Simulation summary

When Cd2STe (space group R3m) is calculated with r²SCAN, the a-axis length is 4.394 Å, the lattice parameter c is 21.62 Å, the density is 5.299 g/cm³, the mean nearest-neighbor separation is 2.623 Å and the separation of the closest pair of atoms is 2.540 Å.
We ran r²SCAN on Ge substituting for Mo in MoN (space group P3m1) (1 in 18) and found that its a-axis length is 2.868 Å, its lattice parameter c is 2.860 Å, its average distance from the dopant site to its 6 nearest neighbors is 2.308 Å and its relative change in volume per atom is 1.104 %.
We ran r²SCAN on Ag3ZnCu2Y6 (space group I4mm) (remark: doubtful: the k-mesh, or the interpolation on it, may be too coarse) and found that its a-axis length is 5.023 Å and its lattice parameter c is 21.50 Å.
We ran r²SCAN on the Te(Br) defect (4-fold site) in FeNa2Br4 (space group Cmmm) (sublattice concentration 1/16) (remark: doubtful: the smearing may have much effect on the result) and found that its a-axis length is 8.450 Å, its b lattice parameter is 11.70 Å, its lattice parameter c is 4.073 Å, its average distance from the dopant site to its 4 nearest neighbors is 2.834 Å and its relative change in volume per atom is 2.017 %.
When the Cs(K) defect in potassium hexafluoroiridate(IV) (space group P-3m1) (sublattice concentration 1/6) is calculated with r²SCAN, the a-axis length is 5.854 Å, the lattice parameter c is 4.692 Å, the average distance from the dopant site to its 12 nearest neighbors is 3.013 Å and the relative change in volume per atom is 5.479 %.
When Fe2Co3Pt (space group P-3m1) is calculated with r²SCAN, the a-axis length is 4.074 Å and the lattice parameter c is 5.072 Å.
We ran HSE on the Cd(Bi) defect in NbBiMnO5 (space group P1) (sublattice concentration 1/4) (remark: doubtful: the cells may differ in a second way, such as a distortion that only some of them made, so their differences needn't come from the stated change) and found that its a-axis length is 5.367 Å, its b lattice parameter is 7.356 Å, its lattice parameter c is 7.238 Å and its relative change in volume per atom is 0.487 %.
When the Al(Li) defect in lithium niobite (space group P63/mmc) (sublattice concentration 1/8) is calculated with r²SCAN, the a-axis length is 2.890 Å, the lattice parameter c is 10.49 Å, the average distance from the dopant site to its 6 nearest neighbors is 1.939 Å and the relative change in volume per atom is -0.071 %.
We ran HSE on ordered LiBr0.5I0.5 (space group Cm) and found that its a-axis length is 14.36 Å, its b lattice parameter is 4.348 Å, its lattice parameter c is 7.503 Å, its density is 3.182 g/cm³, its mean nearest-neighbor separation is 2.596 Å and its ∠(a, c) of the conventional cell is 100.5 °.
When the Sn(Ga) defect in GaCo2Zr5 (space group I4/mcm) (sublattice concentration 1/4) is calculated with r²SCAN, the a-axis length is 7.204 Å, the lattice parameter c is 11.76 Å, the average distance from the dopant site to its 10 nearest neighbors is 3.059 Å and the relative change in volume per atom is 1.485 %.
We ran r²SCAN on the W(Cr) defect in PtCr4Mo (space group F-43m) (sublattice concentration 1/16) and found that its a-axis length is 6.759 Å, its average distance from the dopant site to its 6 nearest neighbors is 2.476 Å and its relative change in volume per atom is 1.920 %.
We ran r²SCAN on Ru5Pt3 (space group Cmm2) and found that its a-axis length is 5.474 Å, its b lattice parameter is 8.743 Å and its lattice parameter c is 4.735 Å.